Calculated properties

DFT (LDA) gives the (111) facet of antifluorite dipotassium hexachloroplatinate in Fm3̄m, cubic (17.3 Å film) a theoretical bandgap of 1.48 eV. DFT (PBE) predicts that a neutral H interstitial defect (H$_{\mathrm{i}}$) in K$_6$Si$_2$O$_7$ in P2$_1$/c, #14 (30-atom cell) has a maximum host-atom displacement of 0.247 Å. hybrid DFT (HSE06) gives Sn substituting for Cd (site 2 of 2) in MgCd2Zn3O6 in Cm (1 in 6) (remark: doubtful) a theoretical widest gap in the density of states around E$_F$ of 1.311 eV. PET-OMat-S (machine-learned potential) gives the (0001) surface of MnFe2 in P-3m1 (11.9 Å film) a surface energy of 2.76 J m-2. DFT (r2SCAN) predicts that a 2D form of ZnPbCl$_6$ has an electron affinity χ of 6.23 eV. DFT (PBEsol) gives In$_5$N$_2$As$_3$ in R3m, #160 a lowest q = 0 optical phonon frequency ν$_{opt}$ (minus sign if imaginary) of 27.82 cm-1. PBE0@PBE predicts that AlBAs$_2$(11$\bar{2}$0) in R3m, #160 (3.7 Å film) has an electron affinity χ of 3.35 eV. DFT (PBEsol) gives Te-site P (PTe) in InTe in I4/mcm, #140 (under +1% of biaxial strain in the (001) plane, 1 in 16) (remark: doubtful) a substitution energy of 1.12 eV. DFT (r2SCAN) gives a neutral H interstitial defect (H$_{\mathrm{i}}$) in GaAl$_2$As$_3$ in P3m1, #156 (24-atom cell) a theoretical widest gap in the density of states around E$_F$ of 1.540 eV and a theoretical electronic gap between occupied and empty levels of 0.000 eV. DFT (PBEsol) gives Ta$_2$TiVSe$_8$ in C2/m, #12 an average DOS within approximately ±0.4 eV of the Fermi level of 0.553 states/eV per atom, a spin polarization ratio near the Fermi energy of 29.29 % and a maximum local spin moment of 1.388 Bohr magnetons. PW91 predicts that a neutral C vacancy (site 4 of 5) in SnSi4C5 in P3m1 (30-atom cell) has a theoretical widest gap in the density of states around E$_F$ of 0.210 eV and a theoretical electronic gap between occupied and empty levels of 0.000 eV. PET-MAD-S 1.6 (machine-learned potential) predicts that a 2D form of SnGeSb$_4$Se$_8$ in C2/m, #12 (1 layer) (remark: doubtful: it includes the strain energy of another functional's geometry) has a heat of formation of -0.24 eV/atom.